DFT results

compound	system	method	remark	result
N(CH3)2 adsorbed on Mo(321)	-	RPBE//rev-vdW-DF2	the same calculation in rev-vdW-DF2 missed its lab check	formation energy referenced to gas-phase CH4, NH3 and H2 1.08 eV
CCHCHC(O)CHC adsorbed on Ru(10-15)	-	r2SCAN+rVV10//rev-vdW-DF2	the same calculation in rev-vdW-DF2 missed its lab check	formation energy referenced to gas-phase CH4, H2O and H2 6.06 eV
substitutional Cl at the O site in amorphous InGaZnO4	EF = E_CBM, chemical potentials from ½Cl2 and ½O2, O site with bonds of 1.90 Å to Ga, 2.13 Å to Zn, and 2.18 and 2.25 Å to In before substitution	r2SCAN	a learned potential made the glass; not checked against measurements; one site in one model; includes a lasting rearrangement of the glass	defect formation energy E^f[X^q] for q = +1 1.32 eV
O at an interstitial site in amorphous In-Zn oxide (In:Zn = 5:1 at. ratio)	at a site where it rests at charge 0 as a peroxide ion, with O bonded to In at 2.19 Å, In at 2.26 Å, In at 2.37 Å, and O bonded to In at 2.18 Å, Zn at 2.20 Å, In at 2.23 Å, Fermi level at the conduction band minimum, against ½O2	HSE06 (relaxed in HSE06)	a learned potential made the glass; not checked against measurements, and a related check on crystals missed; one site in one model	defect formation energy E^f[X^q] for q = 0 0.64 eV; defect formation energy E^f[X^q] for q = -2 -0.45 eV
Cl_i in a-In-Ga-Zn-O (In:Ga:Zn = 2:3:1)	three-coordinate chloride site when q = -1, r(In–Cl) = 2.48, 2.70 and 2.76 Å, EC − EF = 0, ½Cl2 reference state	DD-PBE0	a learned potential made the glass; not checked against measurements; one site in one model	defect formation energy E^f[X^q] for q = -1 -1.12 eV
SiSiSi adsorbed on Rh(211)	-	r2SCAN+rVV10//rev-vdW-DF2	the same calculation in rev-vdW-DF2 missed its lab check; an adsorbate's atoms are at most weakly bonded to each other; the slab's lower magnetic state isn't used	ΔE_form (ref. SiH4(g) and H2(g)) -7.27 eV
adsorbed CHC(CF3)O on Ir(111)	-	rev-vdW-DF2	this method missed its lab check	reaction energy of formation from gaseous CH4, H2O, HF and H2 4.53 eV
interstitial H2 molecule in 1:2:1 amorphous In-Ga-Zn oxide (ratio In:Ga:Zn)	site-averaged next to voids, Fermi level at Ec, reference state: gaseous H2	HSE06	a learned potential made the glass; not checked against measurements	formation energy of molecular H2 (q = 0) 0.21 eV